First-principles data

We ran DFT (PBEsol) on a neutral O interstitial in Hf2ZrTiO8 in I-42m (24-atom cell, from the pure elements) and found that its formation energy is 1.69 eV.

When a Sb-on-Ge substitution in 2H-Si0.5Ge0.5 (1 in 18) is calculated with DFT (PBE), the calculated widest gap near the Fermi level is 0.264 eV and the calculated gap between filled and empty levels is 0.000 eV. Experimentally, Si0.5Ge0.5 (alloy, amorphous) has an optical gap of 1.45 eV (film, hydrogenated a-Si,Ge:H, about 50 at.% Ge, glow discharge, Tauc plot).

When RuCoNi2Si8 in P2/m is calculated with DFT (PBE), the lattice constant a is 6.750 Å, the lattice constant b is 3.837 Å and the lattice constant c is 6.750 Å.

We ran HSE06@PBE on the (0001) face of Rh2O3 (rhodium(III) oxide) in R-3c, No. 167 (9.2 Å film) and found that its calculated smallest direct gap is 1.768 eV. Experimentally, bulk Rh2O3 (III, Pbca) has a band gap of 1.2 eV.

We ran SCAN on ordered W0.5Mo0.5O3 in Pm, No. 6 and found that its calculated smallest direct gap is 2.621 eV.

We ran DFT (PBE) on the (001) surface of rock-salt SnTe in Fm-3m (19.2 Å film) and found that its mean distance to the nearest neighbour is 3.023 Å, its distance between the film's outermost nuclei is 16.10 Å and its shortest distance between two atoms is 2.981 Å.

When the (10-10) surface of wurtzite InAs in P63mc (11.3 Å film) is calculated with hybrid DFT (HSE06), the ionization energy is 5.24 eV. Experimentally, InAs (F-43m) has an ionisation energy of 5.42 eV.

We ran DFT (PBEsol) on a Zn-on-In substitution in ScInO3 in R3c, No. 161 (1 in 8) and found that its substitution energy is 2.54 eV.

When a W-on-vanadium substitution in rutile vanadium dioxide (12.5% W) is calculated with DFT-LDA, the lattice constant a is 4.571 Å, the lattice constant c is 2.743 Å, the mean distance from the doped site to its 6 nearest neighbours is 1.927 Å and the change in volume per atom is 2.370 %.

When the (11-20) face of MgSiN2 (magnesium silicon nitride) in P3m1, No. 156 (6.2 Å film) is calculated with DFT (PBEsol), the ionization energy is 4.98 eV.

We ran DFT (r2SCAN) on the (001) surface of AgReO4 in I41/a (8.5 Å film) and found that its calculated smallest direct gap is 2.315 eV.

When WMoC in P2_1/c, No. 14 is calculated with DFT (PBE), the shortest distance between two atoms is 2.107 Å.